compound & case & method & remark & result \\
\hline
elementary step BH2OC(CH3)(CHC(CH3)(O))* → BHOC(CH3)(CHC(CH3)(O))* + H* over the Rh(100) slab & - & harmonic transition-state theory on r²SCAN+rVV10//rev-vdW-DF2 & the same calculation in rev-vdW-DF2 missed its lab check on barriers; a lower, chelated state may have been missed & log10 kf(200 °C) in s⁻¹ 11.3; log10 kf(300 °C) in s⁻¹ 11.6; log10 kf(400 °C) in s⁻¹ 11.8 \\
the reaction CH3CH2CH2* → CH3CHCH2* + H* on Ir(100) & - & harmonic transition-state theory on optB88-vdW//rev-vdW-DF2 & the same calculation in rev-vdW-DF2 missed its lab check on barriers & log10 kf(200 °C) in s⁻¹ 10.5; log10 kf(300 °C) in s⁻¹ 10.8; log10 kf(400 °C) in s⁻¹ 11.1; log10 of the site-normalized backward rate constant in s⁻¹ at unit coverages, 300 °C 5.2 \\
step HCOOH* → HCO* + OH* on the (10-15) surface of ruthenium precovered with 1.8 (EtCp) per nm² & A = 1.69 nm² & harmonic transition-state theory on RPBE//rev-vdW-DF2 & an adsorbed state may be short-lived & log10 kf(200 °C) in s⁻¹ 7.4; log10 kf(300 °C) in s⁻¹ 8.4; log10 kf(400 °C) in s⁻¹ 9.1 \\
reaction Mo(CH2CHCH2)Cp(CO)2* + O* → Mo(cyclo[CCHCHCHCH])(CH2CHCH2)(CO)2* + OH* on Mo(110) precovered with 4.6 O per nm² & A = 1.75 nm² & harmonic transition-state theory on optB88-vdW//rev-vdW-DF2 & the same calculation in rev-vdW-DF2 missed its lab check on clean surfaces' barriers; the barrier may be too high, as the path starts above the reactants' lowest state; may be too fast, as any rise to the separated fragments isn't counted & log10 of the forward rate constant in s⁻¹ at 200 °C, per site at unit coverages -10.6; log10 of the forward rate constant in s⁻¹ at 300 °C, per site at unit coverages -6.6; log10 of the forward rate constant in s⁻¹ at 400 °C, per site at unit coverages -3.8 \\
reaction of adsorbed Co(tmeda)Cl2 with adsorbed SiH3 to give adsorbed Co(tmeda)Cl and adsorbed SiH3Cl on Co/Si-terminated CoSi2(110) & tmeda: tetramethylethylenediamine & harmonic transition-state theory on r²SCAN+rVV10//rev-vdW-DF2 & the same calculation in rev-vdW-DF2 missed its lab check on barriers; only an estimate, as no saddle converged; further bonds break past the saddle & log10 of the forward rate constant in s⁻¹ at 200 °C, per site at unit coverages 9.1; log10 of the forward rate constant in s⁻¹ at 300 °C, per site at unit coverages 10.2; log10 of the forward rate constant in s⁻¹ at 400 °C, per site at unit coverages 10.9; log10 of the site-normalized backward rate constant in s⁻¹ at unit coverages, 300 °C 13.1 \\
the reaction Cu(acac)2* → Cu(acac)* + acac* on Al-terminated θ-CuAl2(001) & acac: acetylacetonate & harmonic transition-state theory on RPBE//rev-vdW-DF2 & the surface itself rearranges; the saddle has no imaginary mode on a rigid slab; it probably has a faster way to split; an earlier saddle may be higher & log10 kf(200 °C) in s⁻¹ 10.0; log10 kf(300 °C) in s⁻¹ 10.5; log10 kf(400 °C) in s⁻¹ 10.9 \\
reaction Ni(cyclo[CCHCHCHCH])(Cp)* → Ni(Cp)* + cyclo[CCHCHCHCH]* on Ni/Si-terminated NiSi(010) (axes b < a < c) & - & harmonic transition-state theory on rev-vdW-DF2 & this method missed its lab check on barriers; an adsorbate's ring lies on the surface, and has nearly left its metal; the surface itself rearranges; the barrier may be far too high, as the path may not begin at the reactant's lowest pose & log10 kf(200 °C) in s⁻¹ 8.7; log10 kf(300 °C) in s⁻¹ 9.5; log10 kf(400 °C) in s⁻¹ 10.1 \\
reaction Ni(iPr-amd)2* → Ni(iPr-amd)* + iPr-amd* on Al/Ni-terminated NiAl(110) precovered with 3.0 C2H5 per nm² & 1.64 nm² cell, iPr-amd: N,N'-diisopropylacetamidinate & harmonic transition-state theory on r²SCAN+rVV10//rev-vdW-DF2 & the same calculation in rev-vdW-DF2 missed its lab check on clean surfaces' barriers; the surface itself rearranges; DFT didn't follow the whole path; may be too fast, as any rise to the separated fragments isn't counted & log10 kf(200 °C) in s⁻¹ 4.8; log10 kf(300 °C) in s⁻¹ 6.3; log10 kf(400 °C) in s⁻¹ 7.3 \\
dissociation step *CNH → *NH + *C on the (111) facet of Pt & - & harmonic transition-state theory on optB88-vdW//rev-vdW-DF2 & the same calculation in rev-vdW-DF2 missed its lab check on barriers; the saddle has no imaginary mode on a rigid slab; a much lower path may exist & log10 kf(200 °C) in s⁻¹ -10.7; log10 kf(300 °C) in s⁻¹ -6.9; log10 kf(400 °C) in s⁻¹ -4.1; log10 of the site-normalized backward rate constant in s⁻¹ at unit coverages, 300 °C -3.5 \\
reaction Ru(acac)3* → Ru(CH3C(O)CC(CH3)O)(acac)2* + H* on Al-terminated RuAl(100) precovered with 2.5 CH3 per nm² & 1.61 nm² cell, acac: acetylacetonate & harmonic transition-state theory on optB88-vdW//rev-vdW-DF2 & the same calculation in rev-vdW-DF2 missed its lab check on clean surfaces' barriers; may be too fast, as any rise to the separated fragments isn't counted & log10 kf(200 °C) in s⁻¹ -9.2; log10 kf(300 °C) in s⁻¹ -5.4; log10 kf(400 °C) in s⁻¹ -2.8 \\
step Al(CH3)2Cl* + ZrI4* → Al(CH3)2ClI* + ZrI3* on ZrAl3(110) (D0_23 structure, Al-terminated) & - & harmonic transition-state theory on optB88-vdW//rev-vdW-DF2 & the same calculation in rev-vdW-DF2 missed its lab check on barriers; only an estimate, as no saddle converged & log10 of the forward rate constant in s⁻¹ at 200 °C, per site at unit coverages 3.8; log10 of the forward rate constant in s⁻¹ at 300 °C, per site at unit coverages 5.5; log10 of the forward rate constant in s⁻¹ at 400 °C, per site at unit coverages 6.7; log10 of the site-normalized backward rate constant in s⁻¹ at unit coverages, 300 °C 8.7 \\